Calculated properties

[rev-vdW-DF2] Ge4SSe3 (No. 6), -1% uniaxial strain along [010]: longest distance from S to its first shell of neighbours = 2.496 Å, mean transverse strain = 0.477 %
[PBE+D3(BJ)] Ta2ZrHfS8 (No. 10), -3% uniaxial strain along [010]: longest distance from S to its first shell of neighbours = 2.553 Å, mean transverse strain = 0.447 %
[PBEsol] AuInS3 (No. 9), +1.5% biaxial strain in the (001) plane: longest distance from S to its first shell of neighbours = 2.646 Å, strain normal to the (001) plane = -0.455 %
[PBEsol] SnVS4 (No. 65), at 0.5 GPa: longest distance from S to its first shell of neighbours = 2.876 Å, change in volume = -0.562 %